DFT results

Crystal; Symmetry; System; Method; Remark; Result
CaCuZnAl; R3m; neutral Zn vacancy, 32 atoms/cell; DFT (PBEsol); -; density of states within about 0.4 eV of the Fermi energy 0.432 states/eV per atom
Mo₃IrPt₂; P2/m; -; r2SCAN+D3(BJ); -; density of states within about 0.4 eV of the Fermi energy 0.543 states/eV per atom
Mg₂Eu; -; (101̄0) thin film, thickness ≈ 11 Å, Ca substituted for the outermost Eu; HSE06 hybrid DFT; -; calculated band-gap energy 0.0 eV
Sc2In2GaN5; Immm; (010) surface, 6.8 Å film; HSE06 hybrid DFT; -; electron affinity 3.0 eV
Pb₆S₅Te; C2/m; -; AM05; doubtful; m_e* 0.15 m_0
Cs₄RhO₄; C2/m; -; mBEEF; doubtful; hole effective mass m_h* harmonically averaged over directions 3.005 m_0
Zr₄PtGa(100) slab; I422; thickness t = 10.0 Å; r2SCAN meta-GGA; -; "mean NN distance 2.759 Å; separation of the film's two opposite outermost atomic planes 8.290 Å; minimum distance between any two atoms 2.684 Å"
Mg₃Y₂; P4/mmm; -; DFT (PBEsol); -; frequency of the lowest Γ-point optical mode (negative values denote imaginary frequencies) 54.49 cm⁻¹
Au₃In₄Bi₃(112̄0) slab; P3m1; thickness t = 4.4 Å; HSE12; doubtful; calculated band-gap energy 0.4 eV
La₃Ga₃Al; P1̄; neutral Ga vacancy (next to 2 Ga), 28 atoms/cell; HSEsol; -; density of states within about 0.4 eV of the Fermi energy 0.618 states/eV per atom
SrCa₂Pt₉; C2/m; substitutional Mg on the Ca site, substitution level 1/6; HSE06 hybrid DFT; -; density of states within about 0.4 eV of the Fermi energy 0.427 states/eV per atom
Sr4GaBi; C2/c; (010) surface, 14.7 Å film; PET-MAD-S 1.6 (machine-learned potential); -; E_surf 0.3 J m⁻²
Ga₂S₂Te; -; 2D slab; DFT (PBEsol); -; density of states within about 0.4 eV of the Fermi energy 0.266 states/eV per atom
Rh₅Al; -; (101) thin film, around 11 Å thick, {331} surface in the parent cubic setting; DFT (PBEsol); -; "lattice parameter a 2.726 Å; b-axis lattice constant 11.18 Å; mean NN distance 2.554 Å; thickness excluding van der Waals radii 9.568 Å"
SrO₆Br₂; Cc; substitutional N on the O site (site 6 of 6), substitution level 1/24; HSE06 hybrid DFT; doubtful: it includes the strain energy of another functional's geometry; energy of substitution 4.6 eV
Ca₂MgTl₄Al₂; C2/m; -; r2SCAN meta-GGA; -; density of states within about 0.4 eV of the Fermi energy 0.385 states/eV per atom
RbTlI₂; R3m; -; DFT (PBEsol); -; θ_D from elastic constants 97.67 K
NbMo11Al4; Amm2; neutral Nb-on-Mo antisite (site 1 of 6), 32-atom cell; mTASK; -; density of states within about 0.4 eV of the Fermi energy 0.347 states/eV per atom
Co₅PdCu₂O₂; I4/mmm; -; DFT (PBEsol); -; "theoretical density 8.513 g/cc; mean NN distance 2.018 Å; lattice parameter a 5.111 Å; cell parameter along the c axis 8.366 Å; average distance between Pd and its 2 nearest neighbours 2.410 Å; average distance between Co and its 2 nearest neighbours 1.823 Å"
LaMnSiN; P4/nmm; -; HSE06 hybrid DFT; -; "density of states within about 0.4 eV of the Fermi energy 0.369 states/eV per atom; electron spin polarization in an energy window around E_F -19.70 %; maximum atom-resolved spin moment 3.475 Bohr magnetons"
CrRh5; P-62m; (10-10) surface, 8.0 Å film; r2SCAN+rVV10; -; E_surf 3.2 J m⁻²
Cd₂Al₃InO₈; R3̄m; -; r2SCAN meta-GGA; -; m_e* 0.29 m_0
CaIrO₄(010) slab; P2₁/c; thickness t = 5.1 Å; DFT (PBEsol); doubtful: the gap is so narrow that the bands may be crossed or inverted; calculated band-gap energy 0.1 eV
PtPdNi₂(112̄0) slab; R3̄m; thickness t = 4.0 Å; DFT (PBEsol); -; vacuum work function 4.9 eV
Mo₂RuAl₅; P4/mmm; neutral Al vacancy (next to 8 Al and 4 Mo), 32 atoms/cell; mBEEF; -; density of states within about 0.4 eV of the Fermi energy 0.650 states/eV per atom
In2Po5; C2/m; -; r2SCAN+D4; -; hole effective mass m_h* harmonically averaged over directions 0.451 m_0
CoNiCu₂; P6̄m2; substitutional Zn on the Cu site (next to 6 Cu and 6 Ni), x_Zn = 6.25%; rVV10; -; "density of states within about 0.4 eV of the Fermi energy 0.963 states/eV per atom; electron spin polarization in an energy window around E_F -33.68 %; cell spin magnetic moment 12.55 Bohr magnetons; maximum atom-resolved spin moment 1.590 Bohr magnetons"
Hg2Zn3CdS2Se4; P1; -; HSE06 hybrid DFT; -; "theoretical density 6.064 g/cc; mean NN distance 2.448 Å; lattice parameter a 7.140 Å; b-axis lattice constant 7.153 Å; cell parameter along the c axis 7.152 Å; average distance between Zn and its 4 nearest neighbours 2.444 Å"
HfTi₂SiO₈(010) slab; Imm2; thickness t = 9.7 Å; HSE06 hybrid DFT; -; calculated direct band gap 2.804 eV
MoMnFeGa; F4̄3m; -; MACE-MPA-0 (machine-learned potential); without LO-TO splitting; highest-frequency Γ mode without LO–TO splitting 238 cm⁻¹
InGa3As2Sb2; Cm; -; DFT (PBEsol); -; "transverse sound velocity v_t of the polycrystalline aggregate 2.312 km/s; θ_D from elastic constants 255.6 K"
MoCo2Pt; I-4m2; (100) surface, 5.5 Å film; PBEsol+DMFT; -; "largest paramagnetic-state d-shell local moment at long times 1.486 Bohr magnetons; maximum short-time (τ = 0) d-shell moment 1.899 Bohr magnetons; quasiparticle mass enhancement 1/Z 3.224"